reaction Ir(C2H4)2(acac)* → Ir(CH3C(O)CC(CH3)O)(C2H4)2* + H* on Ir(111) precovered with 2.5 acac per nm², 1.61 nm² cell, acac: acetylacetonate
functional: harmonic transition-state theory on rev-vdW-DF2
remark: this method missed its lab check on clean surfaces' barriers; the barrier may be far too high, as the path may not begin at the reactant's lowest pose; may be too fast, as any rise to the separated fragments isn't counted
log10 of the forward rate constant in s⁻¹ (200 °C): -2.2
log10 of the forward rate constant in s⁻¹ (300 °C): -0.3
log10 of the forward rate constant in s⁻¹ (400 °C): 1.1

CH₃CH₂OH* → CH₂CH₂OH* + H* on Ru(0001) with 1.3 1,5-cyclooctadiene molecules per nm² preadsorbed, 1.59 nm² cell, cod: 1,5-cyclooctadiene
functional: harmonic transition-state theory on r2SCAN+rVV10//rev-vdW-DF2
remark: the same calculation in rev-vdW-DF2 missed its lab check on clean surfaces' barriers
log10 of the forward rate constant in s⁻¹ (200 °C): 6.7
log10 of the forward rate constant in s⁻¹ (300 °C): 7.6
log10 of the forward rate constant in s⁻¹ (400 °C): 8.3
log10 of the backward rate constant in s⁻¹ (300 °C, per site at unit coverages): 5.1

reaction Al(N(CH3)2)(EtCp)* → Al(EtCp)* + N(CH3)2* on Al-terminated Ni2Al3(10-11)
functional: harmonic transition-state theory on optB88-vdW//rev-vdW-DF2
remark: the same calculation in rev-vdW-DF2 missed its lab check on barriers
log10 of the forward rate constant in s⁻¹ (200 °C): 5.6
log10 of the forward rate constant in s⁻¹ (300 °C): 6.9
log10 of the forward rate constant in s⁻¹ (400 °C): 7.9
log10 of the backward rate constant in s⁻¹ (300 °C, per site at unit coverages): 6.1

the reaction CF2C(OH)CHC(CF3)OH* → CF3C(O)CHC(CF2)OH* + H* on Al/Cu-terminated η2-CuAl(001) (axes b < c < a)
functional: harmonic transition-state theory on rev-vdW-DF2
remark: this method missed its lab check on barriers
log10 of the forward rate constant in s⁻¹ (200 °C): 7.5
log10 of the forward rate constant in s⁻¹ (300 °C): 8.5
log10 of the forward rate constant in s⁻¹ (400 °C): 9.3
log10 of the backward rate constant in s⁻¹ (300 °C, per site at unit coverages): 1.7
log10 of the reaction probability per collision from the gas (300 °C): 0.0

dissociation of adsorbed TaI₅ into TaI₄* and I* on Si-terminated TaSi₂(101̄2) bearing 6.5 CH₃ per nm², 1.53 nm² cell
functional: harmonic transition-state theory on optB88-vdW//rev-vdW-DF2
remark: the same calculation in rev-vdW-DF2 missed its lab check on clean surfaces' barriers; the surface itself rearranges; an adsorbed state may be short-lived; may be too fast, as any rise to the separated fragments isn't counted
log10 of the forward rate constant in s⁻¹ (200 °C): 9.5
log10 of the forward rate constant in s⁻¹ (300 °C): 10.0
log10 of the forward rate constant in s⁻¹ (400 °C): 10.4

HBr* → Br* + H* on tetragonal WSi₂(112), Si termination, Br precoverage 6.4 nm⁻², 1.24 nm² cell
functional: harmonic transition-state theory on r2SCAN+rVV10//rev-vdW-DF2
remark: the same calculation in rev-vdW-DF2 missed its lab check on clean surfaces' barriers; the surface itself rearranges; the layer has a lower arrangement that the search missed
log10 of the forward rate constant in s⁻¹ (200 °C): 7.6
log10 of the forward rate constant in s⁻¹ (300 °C): 8.4
log10 of the forward rate constant in s⁻¹ (400 °C): 9.0

surface step Al(CH₃)₂Cl* + RuCl₂(CO)₃* → Al(CH₃)₂Cl₂* + RuCl(CO)₃* on the Al/Ru-terminated (110) face of RuAl
functional: harmonic transition-state theory on RPBE//rev-vdW-DF2
remark: a lower minimum lies just before the saddle; only an estimate, as no saddle converged; further bonds break past the saddle
log10 of the forward rate constant in s⁻¹ (200 °C, per site at unit coverages): 9.8
log10 of the forward rate constant in s⁻¹ (300 °C, per site at unit coverages): 10.1
log10 of the forward rate constant in s⁻¹ (400 °C, per site at unit coverages): 10.4

reaction Pt(CH3)2(cod)* + O* → Pt(CH2)(CH3)(cod)* + OH* on Pt(111), cod: 1,5-cyclooctadiene
functional: harmonic transition-state theory on r2SCAN+rVV10//rev-vdW-DF2
remark: the same calculation in rev-vdW-DF2 missed its lab check on barriers; a lower path, on which other bonds change too, may exist; a much lower path may exist
log10 of the forward rate constant in s⁻¹ (200 °C, per site at unit coverages): -4.9
log10 of the forward rate constant in s⁻¹ (300 °C, per site at unit coverages): -1.7
log10 of the forward rate constant in s⁻¹ (400 °C, per site at unit coverages): 0.5